First-principles data

| crystal | symmetry | case | method | remark | result |
|---|---|---|---|---|---|
| melt-quenched amorphous InGaZnO4 (quench rate 270 K/ps) | - | Ga atom (bonded to 4 O; 3.88 Å from the defect) at an O vacancy (charge +2; the missing O was bonded to 1 In and 2 Zn; nearest metals Zn at 1.9 Å, Zn at 2.3 Å, In at 2.4 Å, Zn at 3.3 Å and In at 3.3 Å) | r2SCAN | such values missed their lab check; a learned potential made the glass | ⁷¹Ga quadrupole coupling constant (C_Q) 19.9 MHz; asymmetry parameter η of the electric field gradient tensor 0.45 |
| Hf0.5Zr0.5O2:Ge (Pca2₁, Ge on 3.12% of cation sites) | - | stress-free, one quasi-random Zr16Hf15GeO64 cell, uniform polarization reversal with the polar and spacer layers swapping roles | LDA | the same calculation in r2SCAN+rVV10 missed its lab check; another path to the same state is lower; real films switch at far lower fields | theoretical intrinsic coercivity from the steepest slope of the polarization-reversal path, forward 19.1 MV/cm; backward-switching intrinsic Ec, from the steepest gradient of the energy–polarization path 19.1 MV/cm |
| gas-phase oxidative addition Ir(C2H4)(acac) + HCl → IrH(C2H4)(acac)Cl | - | acac: acetylacetonate | ωB97X-D3(BJ) | - | Hirshfeld charge at the Ir center of the product 0.29 e |
| 4H-SiC | P63mc, #186 | In substituting for Si, 4H polytype, charge 0, spin 1/2, on the hexagonal site of Si, about C1 symmetry, nucleus: Si with 4 C at 1.86 to 1.90 Å, 1.86 Å from the atom with the most spin | r2SCAN on HSE06 geometries | the isotropic part lacks core polarization | ²⁹Si a_iso 20.9 MHz; A_dip(²⁹Si) (A∥ = A_iso + 2A_dip) -2.14 MHz |
| Mn-doped Σ5 (210)[001] symmetric tilt grain boundary in fcc Ir | - | substituting for Ir, 1.21 solute atoms per nm² | r2SCAN + Landauer transport | this method missed its lab check on pure metals' clean boundaries; what a magnetic solute adds depends strongly on the functional; may not be converged | specific resistance, ↑ spin channel only 1.01 fΩ m²; AR_↓ 1.04 fΩ m² |
| zincblende BN | - | Be substituting for B | DD-RSH-CAM | this method missed its lab check on levels | luminescence band width at 300 K for capture of an electron by the defect with charge 0 0.67 eV |
| TaN | P-6m2, #187 | freestanding 0.92-nm-diameter nanowire oriented along the [2-1-10] direction, 18 atoms per repeat, as Ta9N9 | r2SCAN | magnetic here, unlike the bulk, perhaps spuriously; functionals differ widely on its moments | N(EF) 0.257 states/(eV atom) |
| dissociation of adsorbed AlCl3 into adsorbed AlCl2 and Cl on Mo(111) | - | - | harmonic transition-state theory on r2SCAN+rVV10//rev-vdW-DF2 | the same calculation in rev-vdW-DF2 missed its lab check on barriers; it probably has a faster way to split | base-10 logarithm of the forward reaction rate constant in s⁻¹ at 200 °C 9.4; base-10 logarithm of the forward reaction rate constant in s⁻¹ at 300 °C 9.9; base-10 logarithm of the forward reaction rate constant in s⁻¹ at 400 °C 10.3; 300 °C reverse rate constant per site at unit coverages, log10(k/s⁻¹) 7.4; reactive sticking coefficient at 300 °C (log10) 0.0 |
| gas-phase reaction TiI4 + H2S → TiI3(SH) + HI | - | - | transition-state theory on CCSD(T)//PBE0-D3(BJ) | not checked against measurements; the barrier from the reactants' complex may be much higher | log10(k′/s⁻¹), with k′ the pseudo-first-order rate constant at 100 Pa co-reactant and 200 °C -6.8; log10(k′/s⁻¹), with k′ the pseudo-first-order rate constant at 100 Pa co-reactant and 300 °C -5.0; log10(k′/s⁻¹), with k′ the pseudo-first-order rate constant at 100 Pa co-reactant and 400 °C -3.7 |
| CoCp2 adsorbed on a free monolayer of MoS2, with one top S in 16 missing | - | coverage 0.72 per nm², intact | rev-vdW-DF2//r2SCAN+rVV10 | not checked against measurements; the gap nearly closes, so it's sensitive to the cell and method | adsorption energy (negative if bound) -1.16 eV |
| a free-standing (011) film of 8 cation layers cut from polar orthorhombic (Pca21) ZrO2 | - | polar axis c, at -3% biaxial strain, with 1 × (OH⁻ added on the positive face and H⁺ added on the negative face) per 36 Å² cell | HSE06 on r2SCAN+rVV10 geometries | not checked against measurements; it may have no barrier to the lower form; sensitive to the arrangement of H; only metastable; the k-mesh can miss a band edge | Eea relative to the bulk conduction-band edge (positively polarised face) 2.51 eV; electron affinity from the bulk CBM at the negative polar surface 1.27 eV |
| isolated system of one neutral potassium atom and one neutral bromine atom | - | lowest electronic state found, spin-unrestricted | scalar-relativistic r2SCAN | - | ⟨S**2⟩ at r = 1.8 Å 0.00; ⟨S**2⟩ at r = 2 Å 0.00; ⟨S**2⟩ at r = 2.2 Å 0.00; ⟨S**2⟩ at r = 2.4 Å 0.00 |
| fluorine substituting for oxygen in amorphous indium gallium zinc oxide (In:Ga:Zn = 1:3:2) | - | at an O site originally bonded to Ga at 1.86 Å, Ga at 1.87 Å, Ga at 2.19 Å, In at 2.30 Å, Fermi level at the conduction band minimum, against ½F2 and ½O2 | r2SCAN | a learned potential made the glass; not checked against measurements; one site in one model | E_f (q = +1) -0.62 eV |
| clean NiSi(010) facet (space group No. 62 in the Pnma setting, shortest lattice vector b) | - | tricarbonyl(trimethylenemethane)ruthenium adsorbed, 1.13 nm² cell | r2SCAN+rVV10 | not checked against measurements; a lower, reacted state exists; the adsorbed molecule has a nearly broken bond; the slab has a lower form | adsorption energy of the intact molecule, negative when bound -1.98 eV |
| gas-phase reaction MoO2(acac)2 + NH3 → MoO2(NH2)(acac) + Hacac | - | acac: acetylacetonato | ωB97M-V//PBE0-D3(BJ) | not checked against measurements | heat of reaction at 298 K (ΔH, negative if exothermic) 68.5 kJ mol⁻¹; Gibbs free energy change of the reaction at 298 K and 1 bar 52 kJ mol⁻¹; Gibbs free energy change of the reaction at 500 K and 1 bar 40 kJ mol⁻¹; Gibbs free energy change of the reaction at 700 K and 1 bar 27 kJ mol⁻¹ |
| free-standing (0001) film of 6 cation layers cut from layered hexagonal (P63/mmc) ZnO | - | indexed on a 3.4 × 3.4 × 4.4 Å cell, bare | r2SCAN+rVV10 | not checked against measurements | mean bond length in cation plane 1 from each surface, averaged over both sides 2.002 angstrom; mean bond length in cation plane 2 from each surface, averaged over both sides 2.027 angstrom; mean bond length in cation plane 3 from each surface, averaged over both sides 2.027 angstrom |
| amorphous SiO2 with 4.1 OH per nm² | - | reaction Ru(PhEt)(Et-chd) → Ru(PhEt)* + Et-chd (Ru(PhEt)(Et-chd) = (1-ethyl-1,4-cyclohexadiene)(ethylbenzene)ruthenium) at a full inhibitor layer of bis(dimethylamino)dimethylsilane (bound by SiMe2(NMe2)2 + H* → SiC4H12N* + C2H7N; 2.1 per nm²), 1.45 nm² cell | rev-vdW-DF2//r2SCAN+rVV10 | not checked against measurements; from a constrained structure, not a true saddle; one patch of a glass that a learned potential made; the slab has a lower form; the true top may be higher | transition-state energy relative to the separated reactants 2.40 eV; barrier height measured from the adsorbed state 3.19 eV; change in transition-state energy due to the inhibitor (inhibited − uninhibited, most favorable site on each) 1.99 eV |
| gas-phase fragmentation [Hf(NCO)3]⁺ → [Hf(NCO)2]⁺ + NCO | - | - | ωB97M-V//ωB97X-D3(BJ) | not checked against measurements | energy change on dissociation at 0 K 5.22 eV |
| C_O substitutional defect in the Pt(111)/m-HfO2(010)/Pt(111) heterostructure | - | 1.3 Å from the electrode's outer plane at interface 1, at a site bonded to 2 Hf + 1 Pt, 9.4×10¹³ per cm² | LAK | one site in one model; the defect moves or rebonds away from this site; run without spin; not checked against measurements | energy of formation with respect to graphite and isolated O2 molecules, with the Fermi level set by the electrode 3.58 eV |
| N3≡Ga• dangling bond near the HfO2/GaN(0001) interface | - | 0.7 Å into the GaN from interface 1, the Ga face, (0001), of GaN against HfO2, total charge 0, reaction: Ga• + H2 → Ga-H + H | HSE06 | one path at one site in one model; the released atom ends up bonded, not free; not checked against measurements | initial-state energy on the reaction path, measured from the bare neutral dangling bond and isolated H2 0.31 eV; reaction energy referenced to isolated reactants, with the products fully separated 1.05 eV |
| otherwise clean Ge(001)-2×1 | - | reaction BH2* → BH* + H* (decomposition of an adsorbed fragment; the group's H moves to a surface Ge atom that is two bonds from its site, and its B atom bonds to a surface Sn atom that is bonded to its site) at the two atoms of one dimer (Ge-BH2 and Sn-H), 2.56 nm² cell | HSE06-D3(BJ)//r2SCAN+rVV10 | not checked against measurements; the surface rearranged as it relaxed | reaction energy ΔE 0.97 eV; reaction energy to the product at the most stable site found 0.11 eV |
| isolated Cu adatom at an W-alloyed close-packed step edge on Cu(100) (W in alternate edge sites) | - | - | transition-state theory on r2SCAN+rVV10 with PBEsol's prefactor | this method missed its lab check on barriers; the added element's arrangement is assumed | k_edge per path for hopping along the step foot (T = 25 °C) 4.2e+07 s⁻¹; k_edge per path for hopping along the step foot (T = 100 °C) 4.1e+08 s⁻¹; k_edge per path for hopping along the step foot (T = 250 °C) 5.5e+09 s⁻¹; k_edge per path for hopping along the step foot (T = 400 °C) 2.3e+10 s⁻¹ |
| Pd | Fm-3m | intrinsic stacking fault on (111), under 3% compressive strain along the plane's normal, counting the work against that constant stress | LDA on r2SCAN geometries | not checked against measurements | planar fault energy 220 mJ/m² |
| wurtzite AlN with La on 16.7% of the cation sites | - | (0001) film at -2% biaxial strain, one quasi-random Al40La8N48 cell, single domain | r2SCAN | the same calculation in r2SCAN+rVV10 missed its lab check | out-of-plane d33,f of a substrate-clamped film 2.45 pm/V |